First-principles data

Q: What does DFT (r2SCAN) give for C hopping between interstitial positions in zirconium mononitride (ZrN) (Fm-3m, #225) (in its stable configuration C displaces N and occupies its site, at the highest-energy transition state for 3D diffusion, C coordinated by 4 N and 4 Zr)?
A: The energy ħω of the lower of the two C modes transverse to the diffusion path (frozen lattice) is 90 meV and the higher vibrational energy ħω of C perpendicular to the migration path (host atoms fixed) is 90 meV.

Task: estimate the DFT (r2SCAN) result for C in an interstitial position in dititanium nitride (Ti<sub>2</sub>N) (P4<sub>2</sub>/mnm, #136) (another low-energy configuration, substitutional C on the N sublattice with the ejected N left off-lattice, C with 6 Ti and 1 N neighbors and 0.13 Å from the closest N site of the perfect crystal).
Answer: ħω_min of the three C normal modes (frozen host) 69 meV, C vibrational energy ħω (middle of three modes, frozen host lattice) 80 meV and energy of the highest of the three local vibrational modes of C in a frozen host lattice 82 meV

Task: estimate the DFT (r2SCAN) result for C trapped at a vacancy of Al in AuAl2 (Fm-3m) (C next to 4 Al and 1 Au, host Au displaced off the lattice sites).
Answer: ħω_min of the three C normal modes (frozen host) 43 meV, C vibrational energy ħω (middle of three modes, frozen host lattice) 60 meV and energy of the highest of the three local vibrational modes of C in a frozen host lattice 60 meV